Calculated properties

| formula | functional | result |
|---|---|---|
| N on Te's site beside N on Te's site in the same plane in free-standing monolayer 2H-MoTe2 | r²SCAN+rVV10 | thermodynamically stable charge state with the Fermi level at mid-gap 0.00 e |
| coplanar Cl_Se–V_Se defect pair in 2D 2H-MoSe₂ (free-standing monolayer) | r²SCAN+rVV10 | thermodynamically stable charge state with the Fermi level at mid-gap 0.00 e |
| Si_Sn point defect in unsupported puckered 2D SnSe | dielectric-dependent range-separated hybrid r²SCAN | thermodynamically stable charge state with the Fermi level at mid-gap 0.00 e; q_max (stable charge states) 2 e; minimum stable charge state 0.00 e |
| Se-substitutional As in freestanding ML GaSe | dielectric-dependent range-separated hybrid r²SCAN | thermodynamically stable charge state with the Fermi level at mid-gap -1 e; q_max (stable charge states) 1 e; minimum stable charge state -1 e |
| interstitial W inside the layer of free-standing monolayer WSi₂N₄ | r²SCAN+rVV10 | thermodynamically stable charge state with the Fermi level at mid-gap 0.00 e |
| an adatom of F on free-standing monolayer MoS2 (2H) under 2% biaxial compression | HSE06 hybrid DFT | thermodynamically stable charge state with the Fermi level at mid-gap 0.00 e; q_max (stable charge states) 1 e; minimum stable charge state -1 e |
| an adatom of In on free-standing monolayer 1T-PtS2 | HSE06 hybrid DFT | thermodynamically stable charge state with the Fermi level at mid-gap 1 e; q_max (stable charge states) 1 e; minimum stable charge state 0.00 e |